Relaxed structures from a DFT study of Cu substituting for Si at the coincidence interface of Pnma NiSi(010) with Ta-terminated WC-type TaN(0001)

They can include metastable forms and reference structures, such as a clean host or a free molecule. Learned potentials proposed many of the starting structures, and made any amorphous part.

A slab (CuN57Ni72Si71Ta76), relaxed in r2SCAN with the first 58 atoms held:
277
Lattice="5.1101 5.5699 0 -15.3303 11.1397 0 0 0 34.4" pbc="T T F"
N -0.074 0.085 13.691
N -1.903 2.437 13.698
N 1.021 2.714 13.693
N -3.801 4.75 13.738
N -0.84 5.051 13.725
N 2.139 5.364 13.677
N 0.242 7.666 13.691
N -10.554 9.184 13.733
N -7.588 9.476 13.725
N -4.634 9.766 13.745
N -12.416 11.509 13.699
N -9.488 11.824 13.68
N -6.497 12.125 13.7
N -11.359 14.149 13.678
N -8.415 14.457 13.674
N -8.675 6.841 13.757
N -5.695 7.109 13.754
N -2.747 7.384 13.77
N -1.7 10.045 13.775
Ta 0.819 4.392 15.137
Ta 1.862 7.042 15.098
Ta -7.904 11.197 15.1
Ta -12.706 13.131 15.128
Ta -9.766 13.466 15.105
Ta -6.839 13.784 15.136
Ta -0.34 1.745 15.156
Ta -2.147 4.115 15.248
Ta 3.726 4.629 15.182
Ta -7.13 6.185 15.24
Ta -4.139 6.348 15.224
Ta -1.116 6.737 15.195
Ta -8.928 8.512 15.241
Ta -5.986 8.781 15.188
Ta -3.072 9.076 15.245
Ta -0.087 9.301 15.15
Ta -13.846 10.562 15.159
Ta -10.824 10.837 15.226
Ta -4.951 11.445 15.183
Si 2.403 5.701 17.246
Ni -6.505 12.171 17.19
Ni 1.123 1.718 17.268
Si -0.159 3.743 17.339
Ni 0.737 7.537 17.307
Si -10.601 8.76 17.346
Si -7.922 10.109 17.319
Si -12.514 11.301 17.301
Si -9.82 14.911 17.269
Ni -1.857 2.303 17.388
Si -2.525 5.937 17.367
Si -5.017 9.732 17.426
Si -2.6 10.581 17.409
Ni -8.991 12.522 17.361
Ni -11.563 13.456 17.361
Si -5.064 4.278 17.529
Ni -9.11 6.964 17.486
Ni -4.237 7.472 17.526
Ni -6.747 7.99 17.485
Ni -1.676 8.162 17.463
Ta -0.317 1.745 6.504
Ta -5.16 3.797 6.535
Ta -2.203 4.093 6.522
Ta 0.757 4.385 6.508
Ta 3.72 4.674 6.5
Ta -7.036 6.136 6.544
Ta -4.082 6.434 6.542
Ta -1.127 6.73 6.529
Ta 1.832 7.024 6.513
Ta -8.913 8.476 6.529
Ta -5.958 8.771 6.54
Ta -3.004 9.069 6.544
Ta -13.758 10.533 6.501
Ta -10.797 10.822 6.509
Ta -7.837 11.113 6.519
Ta -4.88 11.408 6.534
Ta -12.685 13.173 6.5
Ta -9.722 13.462 6.502
Ta -6.761 13.753 6.514
N -0.048 0.083 7.969
N -1.935 2.432 7.981
N 1.026 2.723 7.971
N -3.819 4.775 8.005
N -0.861 5.069 7.99
N 2.1 5.362 7.974
N -8.652 6.82 8.007
N -5.698 7.114 8.014
N -2.743 7.412 8.011
N 0.214 7.707 7.996
N -10.532 9.165 7.986
N -7.575 9.456 7.999
N -4.619 9.752 8.011
N -1.666 10.049 8.014
N -12.418 11.513 7.971
N -9.458 11.803 7.977
N -6.498 12.096 7.99
N -11.344 14.153 7.967
N -8.382 14.444 7.972
Ta -0.329 1.746 9.38
Ta -5.173 3.797 9.415
Ta -2.214 4.091 9.402
Ta 0.746 4.385 9.385
Ta 3.705 4.677 9.376
Ta -7.054 6.139 9.427
Ta -4.097 6.434 9.424
Ta -1.139 6.729 9.409
Ta 1.821 7.023 9.388
Ta -8.934 8.484 9.41
Ta -5.976 8.777 9.42
Ta -3.021 9.071 9.427
Ta -13.776 10.539 9.378
Ta -10.817 10.83 9.387
Ta -7.858 11.123 9.395
Ta -4.899 11.416 9.414
Ta -12.701 13.177 9.376
Ta -9.742 13.469 9.376
Ta -6.782 13.762 9.39
N -0.055 0.083 10.825
N -1.933 2.433 10.835
N 1.021 2.723 10.825
N 2.099 5.359 10.825
N -10.544 9.173 10.845
N -12.426 11.514 10.828
N -9.472 11.806 10.831
N -6.507 12.104 10.843
N -11.352 14.155 10.82
N -8.392 14.45 10.824
N -3.821 4.771 10.867
N -0.863 5.066 10.851
N -8.66 6.827 10.871
N -5.705 7.114 10.878
N -2.748 7.409 10.877
N 0.211 7.704 10.851
N -7.586 9.46 10.856
N -4.627 9.754 10.873
N -1.673 10.047 10.881
Ta -0.326 1.746 12.269
Ta -5.168 3.787 12.303
Ta -2.205 4.087 12.304
Ta 0.755 4.381 12.273
Ta 3.706 4.676 12.267
Ta -7.055 6.138 12.331
Ta -4.094 6.426 12.326
Ta -1.135 6.72 12.303
Ta 1.833 7.02 12.264
Ta -8.935 8.492 12.311
Ta -5.978 8.777 12.313
Ta -3.019 9.066 12.332
Ta -13.778 10.54 12.27
Ta -10.822 10.831 12.289
Ta -7.861 11.127 12.272
Ta -4.901 11.421 12.305
Ta -12.703 13.176 12.261
Ta -9.748 13.473 12.254
Ta -6.784 13.772 12.279
Si -0.544 1.048 18.804
Ni 3.728 4.469 18.807
Si 2.023 2.965 18.882
Ni -14.126 10.649 18.916
Si -7.946 13.869 18.875
Si -3.299 3.025 19.011
Ni -1.587 4.527 19.005
Ni 0.969 5.101 18.956
Si -0.664 6.725 18.986
Ni -11.554 10.014 19.033
Si -10.638 12.151 18.981
Ni -4.057 5.279 19.21
Si -5.769 6.775 19.16
Si -8.234 8.362 19.187
Si -3.164 8.539 19.216
Ni -6.535 10.017 19.181
Si -5.618 12.205 19.243
Ni -1.457 10.085 19.285
Ni -9 10.619 19.261
Ni -3.976 10.699 19.323
Ni -1.579 2.314 20.518
Si 2.678 5.687 20.514
Ni -11.7 13.501 20.545
Ni 1.031 1.644 20.551
Si 0.105 3.814 20.597
Si -12.577 11.306 20.623
Si -10.006 15.001 20.561
Ni 0.981 7.237 20.675
Ni -9.132 12.824 20.695
Si -4.967 3.877 20.836
Si -2.411 5.78 20.767
Ni -1.548 7.941 20.811
Si -10.061 9.397 20.788
Si -7.455 11.285 20.848
Ni -6.627 13.485 20.826
Si -7.486 5.758 20.932
Ni -9.186 7.233 20.932
Ni -4.113 7.268 20.887
Ni -6.647 7.93 20.941
Si -4.988 9.449 20.915
Si -0.595 1.053 22.192
Si 1.991 2.911 22.207
Ni 3.666 4.439 22.202
Si -3.121 2.918 22.316
Ni -1.445 4.432 22.314
Ni 1.1 5.098 22.256
Ni -14.217 10.717 22.274
Si -10.804 12.26 22.3
Si -0.57 6.626 22.395
Ni -11.674 10.062 22.377
Ni -9.117 10.739 22.409
Si -8.261 14.127 22.37
Ni -3.991 5.126 22.478
Si -3.116 8.526 22.526
Si -5.684 12.215 22.528
Si -5.676 6.642 22.578
Si -8.227 8.549 22.562
Ni -6.542 10.044 22.591
Ni -1.427 10.025 22.559
Ni -3.989 10.702 22.585
Ni 1.004 1.655 23.897
Ni -1.513 2.294 23.895
Si 0.154 3.813 23.926
Si 2.693 5.64 23.91
Ni -11.802 13.521 23.927
Ni 1.059 7.194 23.989
Si -12.62 11.328 24.031
Ni -9.23 12.886 24.036
Si -10.103 15.057 23.975
Si -2.361 5.708 24.067
Ni -1.471 7.9 24.125
Si -10.12 9.514 24.09
Ni -6.657 13.564 24.086
Si -4.893 3.842 24.177
Ni -4.035 7.223 24.18
Ni -9.195 7.264 24.18
Si -7.568 11.367 24.158
Si -7.498 5.706 24.283
Ni -6.623 7.894 24.26
Si -4.944 9.422 24.267
Si -0.644 0.971 25.501
Si -2.946 2.822 25.612
Ni -1.356 4.443 25.608
Ni 3.582 4.398 25.577
Ni 1.115 5.017 25.564
Si 1.882 2.785 25.733
Ni -14.219 10.693 25.668
Ni -9.176 10.807 25.702
Si -10.793 12.467 25.695
Si -8.232 14.171 25.684
Si -0.449 6.589 25.75
Si -3.029 8.548 25.785
Si -8.33 8.684 25.764
Ni -6.591 10.085 25.776
Ni -11.696 10.194 25.798
Si -5.757 12.243 25.755
Ni -3.889 5.028 25.885
Si -5.583 6.554 25.885
Ni -1.303 9.988 25.925
Ni -4.03 10.741 25.897
Ni 1.362 7.022 27.221
Ni -6.72 7.964 27.152
Ni 0.682 1.418 27.288
Ni -3.982 7.261 27.303
Ni -9.303 7.378 27.276
Ni -1.389 7.787 27.345
Ni -6.744 13.585 27.266
Si -0.014 3.628 27.384
Si -2.261 5.768 27.443
Si -12.631 11.622 27.377
Ni -11.798 13.812 27.365
Si -4.736 3.541 27.492
Si -7.535 5.974 27.482
Si -10.096 9.447 27.452
Si 2.231 4.794 27.578
Si -5.079 9.308 27.602
Si -10.515 15.865 27.588
Ni -2.429 3.574 27.717
Ni -10.417 11.588 27.743
Si -8.129 11.744 27.695
Cu -9.337 13.803 27.713
Si -1.554 1.438 27.822
Ni -5.973 11.305 27.825
Ni -2.933 9.499 27.877

A slab (CuN57Ni72Si71Ta76), relaxed in r2SCAN with the first 58 atoms held:
277
Lattice="5.1101 5.5699 0 -15.3303 11.1397 0 0 0 34.4" pbc="T T F"
N -0.074 0.085 13.691
N -1.903 2.437 13.698
N 1.021 2.714 13.693
N -3.801 4.75 13.738
N -0.84 5.051 13.725
N 2.139 5.364 13.677
N 0.242 7.666 13.691
N -10.554 9.184 13.733
N -7.588 9.476 13.725
N -4.634 9.766 13.745
N -12.416 11.509 13.699
N -9.488 11.824 13.68
N -6.497 12.125 13.7
N -11.359 14.149 13.678
N -8.415 14.457 13.674
N -8.675 6.841 13.757
N -5.695 7.109 13.754
N -2.747 7.384 13.77
N -1.7 10.045 13.775
Ta 0.819 4.392 15.137
Ta 1.862 7.042 15.098
Ta -7.904 11.197 15.1
Ta -12.706 13.131 15.128
Ta -9.766 13.466 15.105
Ta -6.839 13.784 15.136
Ta -0.34 1.745 15.156
Ta -2.147 4.115 15.248
Ta 3.726 4.629 15.182
Ta -7.13 6.185 15.24
Ta -4.139 6.348 15.224
Ta -1.116 6.737 15.195
Ta -8.928 8.512 15.241
Ta -5.986 8.781 15.188
Ta -3.072 9.076 15.245
Ta -0.087 9.301 15.15
Ta -13.846 10.562 15.159
Ta -10.824 10.837 15.226
Ta -4.951 11.445 15.183
Si 2.403 5.701 17.246
Ni -6.505 12.171 17.19
Ni 1.123 1.718 17.268
Si -0.159 3.743 17.339
Ni 0.737 7.537 17.307
Si -10.601 8.76 17.346
Si -7.922 10.109 17.319
Si -12.514 11.301 17.301
Si -9.82 14.911 17.269
Ni -1.857 2.303 17.388
Si -2.525 5.937 17.367
Si -5.017 9.732 17.426
Si -2.6 10.581 17.409
Ni -8.991 12.522 17.361
Ni -11.563 13.456 17.361
Si -5.064 4.278 17.529
Ni -9.11 6.964 17.486
Ni -4.237 7.472 17.526
Ni -6.747 7.99 17.485
Ni -1.676 8.162 17.463
Ta -0.317 1.745 6.504
Ta -5.16 3.797 6.535
Ta -2.203 4.093 6.522
Ta 0.757 4.385 6.508
Ta 3.72 4.674 6.5
Ta -7.036 6.136 6.544
Ta -4.082 6.434 6.542
Ta -1.127 6.73 6.529
Ta 1.832 7.024 6.513
Ta -8.913 8.476 6.529
Ta -5.958 8.771 6.54
Ta -3.004 9.069 6.544
Ta -13.758 10.533 6.501
Ta -10.797 10.822 6.509
Ta -7.837 11.113 6.519
Ta -4.88 11.408 6.535
Ta -12.685 13.173 6.5
Ta -9.722 13.462 6.502
Ta -6.761 13.753 6.514
N -0.048 0.083 7.969
N -1.935 2.432 7.981
N 1.026 2.723 7.971
N -3.819 4.775 8.005
N -0.861 5.069 7.99
N 2.1 5.362 7.974
N -8.652 6.82 8.007
N -5.698 7.114 8.014
N -2.743 7.412 8.011
N 0.214 7.707 7.996
N -10.532 9.165 7.986
N -7.575 9.456 7.999
N -4.619 9.752 8.011
N -1.666 10.049 8.014
N -12.418 11.513 7.971
N -9.458 11.803 7.977
N -6.498 12.096 7.99
N -11.344 14.153 7.967
N -8.382 14.444 7.972
Ta -0.329 1.746 9.38
Ta -5.173 3.797 9.415
Ta -2.214 4.091 9.402
Ta 0.746 4.385 9.385
Ta 3.705 4.677 9.376
Ta -7.054 6.139 9.427
Ta -4.097 6.434 9.424
Ta -1.139 6.729 9.409
Ta 1.821 7.023 9.388
Ta -8.934 8.484 9.41
Ta -5.976 8.777 9.42
Ta -3.021 9.071 9.427
Ta -13.776 10.539 9.378
Ta -10.817 10.83 9.387
Ta -7.858 11.123 9.395
Ta -4.899 11.416 9.414
Ta -12.701 13.177 9.376
Ta -9.742 13.469 9.376
Ta -6.782 13.762 9.39
N -0.055 0.083 10.825
N -1.933 2.433 10.835
N 1.022 2.723 10.825
N 2.099 5.359 10.825
N -10.543 9.173 10.845
N -12.426 11.514 10.828
N -9.472 11.806 10.831
N -6.507 12.104 10.843
N -11.352 14.155 10.82
N -8.392 14.45 10.824
N -3.821 4.771 10.867
N -0.863 5.066 10.851
N -8.66 6.827 10.871
N -5.705 7.114 10.878
N -2.748 7.409 10.877
N 0.211 7.704 10.851
N -7.586 9.46 10.856
N -4.627 9.754 10.873
N -1.673 10.047 10.881
Ta -0.326 1.747 12.269
Ta -5.168 3.787 12.303
Ta -2.205 4.087 12.304
Ta 0.755 4.381 12.273
Ta 3.706 4.676 12.266
Ta -7.055 6.138 12.331
Ta -4.094 6.426 12.326
Ta -1.135 6.72 12.303
Ta 1.833 7.02 12.264
Ta -8.935 8.492 12.311
Ta -5.978 8.777 12.313
Ta -3.019 9.066 12.332
Ta -13.778 10.54 12.27
Ta -10.822 10.831 12.289
Ta -7.861 11.127 12.272
Ta -4.901 11.421 12.305
Ta -12.703 13.176 12.261
Ta -9.748 13.473 12.253
Ta -6.784 13.772 12.279
Si -0.54 1.049 18.799
Ni 3.731 4.471 18.797
Si 2.019 2.976 18.877
Ni 0.962 5.112 18.949
Ni -14.121 10.657 18.907
Si -7.914 13.856 18.855
Si -3.306 3.033 19.009
Ni -1.59 4.534 19.002
Si -0.674 6.731 18.992
Ni -11.547 10.014 19.026
Si -10.631 12.144 18.971
Ni -4.06 5.28 19.216
Si -5.772 6.775 19.166
Si -8.234 8.351 19.193
Si -3.163 8.528 19.224
Ni -6.533 10.001 19.184
Si -5.615 12.19 19.242
Ni -1.46 10.082 19.288
Ni -8.997 10.609 19.26
Ni -3.976 10.687 19.328
Ni 1.038 1.657 20.544
Ni -1.58 2.33 20.492
Si 2.67 5.701 20.499
Ni -11.692 13.507 20.523
Si -9.996 14.991 20.531
Si 0.104 3.833 20.599
Si -12.563 11.318 20.606
Ni 0.974 7.246 20.673
Ni -9.118 12.817 20.672
Si -4.974 3.881 20.847
Si -2.412 5.764 20.787
Ni -1.553 7.935 20.825
Si -10.061 9.387 20.785
Si -7.451 11.273 20.847
Ni -6.622 13.474 20.814
Si -7.493 5.745 20.945
Ni -9.191 7.222 20.942
Ni -4.114 7.26 20.901
Si -4.992 9.441 20.927
Ni -6.652 7.92 20.953
Si -0.608 1.057 22.15
Si 2.005 2.938 22.185
Ni 3.675 4.461 22.168
Ni -14.208 10.716 22.204
Si -3.111 2.921 22.307
Ni -1.425 4.428 22.348
Ni 1.112 5.106 22.261
Si -10.773 12.274 22.274
Si -8.25 14.138 22.345
Si -0.57 6.617 22.402
Ni -11.666 10.073 22.362
Ni -9.118 10.73 22.401
Ni -3.995 5.119 22.495
Si -3.121 8.512 22.545
Si -5.706 12.216 22.539
Si -5.685 6.635 22.596
Si -8.236 8.538 22.573
Ni -6.555 10.038 22.603
Ni -1.437 10.018 22.581
Ni -4.006 10.692 22.603
Ni 0.979 1.624 23.746
Ni -11.759 13.571 23.842
Ni -1.506 2.301 23.881
Si 2.738 5.62 23.931
Si -10.092 15.111 23.916
Si 0.248 3.757 23.96
Ni 1.077 7.172 23.962
Si -12.574 11.414 23.978
Ni -9.226 12.932 24.016
Si -2.357 5.686 24.089
Ni -1.47 7.877 24.146
Si -10.156 9.501 24.074
Ni -6.697 13.564 24.113
Si -4.889 3.813 24.18
Ni -4.042 7.202 24.2
Ni -9.225 7.252 24.182
Si -7.592 11.378 24.151
Si -7.518 5.699 24.298
Ni -6.645 7.887 24.286
Si -4.971 9.41 24.278
Si -0.576 1.09 25.501
Ni -14.169 10.839 25.518
Si -2.952 2.777 25.601
Ni -1.323 4.382 25.596
Ni 3.703 4.479 25.626
Ni 1.182 5 25.555
Si -0.406 6.531 25.737
Ni -9.222 10.805 25.654
Si -10.81 12.56 25.653
Si -8.303 14.273 25.71
Si -3.046 8.546 25.78
Si -8.386 8.684 25.759
Ni -6.65 10.097 25.804
Ni -11.708 10.258 25.82
Si -5.788 12.257 25.781
Cu 1.923 2.586 25.874
Ni -3.887 4.995 25.888
Si -5.599 6.522 25.893
Ni -1.311 9.967 25.924
Ni -4.066 10.733 25.903
Ni -6.759 7.945 27.127
Ni 1.377 6.971 27.237
Si 0.038 3.521 27.334
Ni -3.97 7.217 27.281
Ni -9.33 7.394 27.286
Ni -1.397 7.759 27.294
Si -12.627 11.847 27.296
Ni -6.864 13.553 27.317
Si -2.227 5.727 27.413
Ni 0.52 1.212 27.464
Si -4.74 3.488 27.46
Si -7.578 5.959 27.495
Si -10.192 9.448 27.457
Si -8.001 11.452 27.549
Ni -11.459 13.891 27.455
Si -10.157 15.743 27.485
Si 2.247 4.607 27.559
Si -5.079 9.241 27.561
Ni -2.45 3.54 27.691
Ni -10.316 11.659 27.724
Si -1.621 1.41 27.948
Ni -2.944 9.472 27.879
Ni -5.848 11.264 27.86
Si -9.15 13.613 27.982

A slab (CuN57Ni72Si71Ta76), relaxed in r2SCAN with the first 58 atoms held:
277
Lattice="5.1101 5.5699 0 -15.3303 11.1397 0 0 0 34.4" pbc="T T F"
N -0.074 0.085 13.691
N -1.903 2.437 13.698
N 1.021 2.714 13.693
N -3.801 4.75 13.738
N -0.84 5.051 13.725
N 2.139 5.364 13.677
N 0.242 7.666 13.691
N -10.554 9.184 13.733
N -7.588 9.476 13.725
N -4.634 9.766 13.745
N -12.416 11.509 13.699
N -9.488 11.824 13.68
N -6.497 12.125 13.7
N -11.359 14.149 13.678
N -8.415 14.457 13.674
N -8.675 6.841 13.757
N -5.695 7.109 13.754
N -2.747 7.384 13.77
N -1.7 10.045 13.775
Ta 0.819 4.392 15.137
Ta 1.862 7.042 15.098
Ta -7.904 11.197 15.1
Ta -12.706 13.131 15.128
Ta -9.766 13.466 15.105
Ta -6.839 13.784 15.136
Ta -0.34 1.745 15.156
Ta -2.147 4.115 15.248
Ta 3.726 4.629 15.182
Ta -7.13 6.185 15.24
Ta -4.139 6.348 15.224
Ta -1.116 6.737 15.195
Ta -8.928 8.512 15.241
Ta -5.986 8.781 15.188
Ta -3.072 9.076 15.245
Ta -0.087 9.301 15.15
Ta -13.846 10.562 15.159
Ta -10.824 10.837 15.226
Ta -4.951 11.445 15.183
Si 2.403 5.701 17.246
Ni -6.505 12.171 17.19
Ni 1.123 1.718 17.268
Si -0.159 3.743 17.339
Ni 0.737 7.537 17.307
Si -10.601 8.76 17.346
Si -7.922 10.109 17.319
Si -12.514 11.301 17.301
Si -9.82 14.911 17.269
Ni -1.857 2.303 17.388
Si -2.525 5.937 17.367
Si -5.017 9.732 17.426
Si -2.6 10.581 17.409
Ni -8.991 12.522 17.361
Ni -11.563 13.456 17.361
Si -5.064 4.278 17.529
Ni -9.11 6.964 17.486
Ni -4.237 7.472 17.526
Ni -6.747 7.99 17.485
Ni -1.676 8.162 17.463
Ta -0.317 1.745 6.504
Ta -5.16 3.797 6.535
Ta -2.203 4.093 6.522
Ta 0.757 4.385 6.508
Ta 3.72 4.674 6.5
Ta -7.036 6.135 6.544
Ta -4.082 6.434 6.542
Ta -1.127 6.73 6.529
Ta 1.832 7.024 6.513
Ta -8.913 8.476 6.529
Ta -5.958 8.771 6.54
Ta -3.004 9.069 6.544
Ta -13.758 10.533 6.501
Ta -10.797 10.822 6.509
Ta -7.837 11.113 6.519
Ta -4.88 11.408 6.535
Ta -12.685 13.173 6.5
Ta -9.722 13.462 6.502
Ta -6.761 13.753 6.514
N -0.048 0.083 7.969
N -1.935 2.432 7.981
N 1.026 2.723 7.971
N -3.819 4.775 8.005
N -0.861 5.069 7.99
N 2.1 5.362 7.974
N -8.652 6.82 8.007
N -5.698 7.114 8.014
N -2.743 7.412 8.011
N 0.214 7.707 7.996
N -10.532 9.165 7.986
N -7.575 9.456 7.999
N -4.619 9.752 8.011
N -1.666 10.049 8.014
N -12.418 11.513 7.971
N -9.458 11.803 7.977
N -6.498 12.096 7.99
N -11.344 14.153 7.967
N -8.382 14.444 7.972
Ta -0.329 1.746 9.38
Ta -5.173 3.797 9.415
Ta -2.214 4.091 9.402
Ta 0.746 4.385 9.385
Ta 3.705 4.677 9.376
Ta -7.054 6.139 9.427
Ta -4.097 6.434 9.424
Ta -1.139 6.729 9.409
Ta 1.821 7.023 9.388
Ta -8.934 8.484 9.41
Ta -5.976 8.777 9.421
Ta -3.021 9.071 9.427
Ta -13.776 10.539 9.378
Ta -10.817 10.83 9.388
Ta -7.858 11.123 9.395
Ta -4.899 11.416 9.414
Ta -12.701 13.177 9.376
Ta -9.742 13.469 9.376
Ta -6.782 13.762 9.39
N -0.055 0.083 10.825
N -1.933 2.433 10.835
N 1.021 2.723 10.825
N 2.099 5.359 10.825
N -10.544 9.173 10.845
N -12.426 11.514 10.828
N -9.472 11.806 10.831
N -6.507 12.104 10.843
N -11.352 14.155 10.82
N -8.392 14.45 10.824
N -3.821 4.771 10.867
N -0.863 5.066 10.851
N -8.66 6.827 10.871
N -5.705 7.114 10.878
N -2.748 7.409 10.877
N 0.211 7.704 10.851
N -7.586 9.46 10.856
N -4.627 9.754 10.873
N -1.673 10.047 10.881
Ta -0.326 1.747 12.269
Ta -5.168 3.787 12.303
Ta -2.205 4.087 12.304
Ta 0.755 4.381 12.273
Ta 3.706 4.676 12.267
Ta -7.055 6.138 12.331
Ta -4.093 6.426 12.326
Ta -1.135 6.72 12.303
Ta 1.833 7.02 12.264
Ta -8.935 8.492 12.311
Ta -5.978 8.777 12.313
Ta -3.019 9.065 12.332
Ta -13.778 10.54 12.27
Ta -10.822 10.831 12.289
Ta -7.861 11.127 12.272
Ta -4.901 11.421 12.306
Ta -12.703 13.177 12.261
Ta -9.748 13.473 12.254
Ta -6.784 13.772 12.279
Si -0.548 1.058 18.81
Ni 3.726 4.476 18.806
Si 2.016 2.977 18.877
Ni -14.13 10.66 18.91
Si -7.922 13.859 18.858
Si -3.3 3.024 19.016
Ni -1.589 4.532 19.007
Ni 0.965 5.112 18.959
Si -0.669 6.734 18.997
Ni -11.553 10.015 19.029
Si -10.635 12.146 18.972
Ni -4.057 5.273 19.217
Si -5.768 6.769 19.161
Si -8.231 8.35 19.187
Si -3.156 8.523 19.226
Ni -6.532 9.999 19.182
Si -5.613 12.185 19.238
Ni -1.454 10.076 19.288
Ni -8.999 10.612 19.259
Ni -3.971 10.683 19.323
Ni -1.581 2.328 20.529
Si 2.678 5.704 20.515
Ni -11.7 13.51 20.526
Si -10.009 15.003 20.543
Ni 1.029 1.662 20.551
Si 0.099 3.833 20.607
Si -12.576 11.322 20.604
Ni 0.98 7.245 20.688
Ni -9.124 12.822 20.671
Si -2.413 5.767 20.786
Ni -1.547 7.935 20.834
Si -10.056 9.375 20.77
Si -7.45 11.274 20.838
Ni -6.622 13.471 20.815
Si -4.967 3.878 20.854
Si -7.485 5.74 20.941
Ni -9.185 7.212 20.929
Ni -4.113 7.257 20.9
Ni -6.647 7.914 20.944
Si -4.984 9.435 20.919
Si -0.597 1.077 22.206
Si 2.005 2.938 22.195
Ni 3.671 4.463 22.198
Ni -14.216 10.735 22.233
Si -3.119 2.91 22.348
Ni 1.109 5.113 22.265
Ni -11.667 10.063 22.346
Si -10.79 12.265 22.268
Si -8.259 14.141 22.329
Ni -1.444 4.432 22.351
Si -0.563 6.628 22.418
Ni -9.116 10.721 22.374
Ni -3.997 5.118 22.503
Si -3.123 8.512 22.547
Si -5.693 12.192 22.517
Si -5.683 6.637 22.599
Si -8.231 8.53 22.558
Ni -6.547 10.023 22.584
Ni -1.433 10.021 22.581
Ni -3.997 10.687 22.6
Ni 1.038 1.678 23.863
Ni -1.502 2.299 23.942
Si 0.181 3.826 23.945
Si 2.711 5.648 23.947
Ni -11.768 13.546 23.917
Si -10.087 15.08 23.93
Ni 1.064 7.181 24.025
Si -10.115 9.479 24.046
Si -12.598 11.36 23.958
Ni -9.231 12.881 23.963
Si -2.374 5.707 24.093
Ni -1.478 7.895 24.143
Si -7.581 11.352 24.134
Ni -6.681 13.541 24.059
Si -4.892 3.826 24.208
Ni -4.051 7.218 24.213
Ni -9.22 7.25 24.175
Si -7.514 5.698 24.304
Ni -6.644 7.893 24.283
Si -4.977 9.425 24.287
Si -0.539 1.051 25.55
Ni -1.358 4.419 25.606
Ni 3.662 4.451 25.605
Ni 1.127 4.978 25.638
Ni -14.169 10.744 25.551
Si -10.738 12.455 25.65
Si -8.289 14.185 25.63
Si -2.938 2.766 25.688
Si 1.968 2.818 25.7
Ni -11.7 10.159 25.672
Ni -9.203 10.78 25.675
Si -0.457 6.561 25.757
Si -3.051 8.567 25.792
Si -8.379 8.675 25.765
Ni -6.652 10.107 25.82
Si -5.797 12.279 25.776
Ni -3.902 5.024 25.903
Si -5.616 6.543 25.908
Ni -4.076 10.759 25.907
Ni -1.32 9.991 25.95
Ni 1.257 6.994 27.241
Ni -6.773 7.961 27.153
Ni 0.942 1.448 27.26
Ni -3.993 7.251 27.293
Ni -9.359 7.453 27.309
Ni -1.413 7.799 27.327
Si -12.458 11.517 27.345
Ni -6.863 13.602 27.297
Ni -11.679 13.757 27.303
Si -0.046 3.509 27.383
Si -2.251 5.772 27.427
Si -4.736 3.518 27.508
Si -7.624 5.994 27.528
Si -10.24 9.524 27.497
Si -7.986 11.565 27.543
Si 2.347 4.863 27.61
Si -5.101 9.272 27.579
Si -10.387 15.993 27.582
Ni -2.458 3.612 27.711
Cu -1.458 1.346 27.777
Ni -10.233 11.738 27.802
Si -9.281 13.803 27.831
Ni -2.967 9.502 27.891
Ni -5.848 11.305 27.859
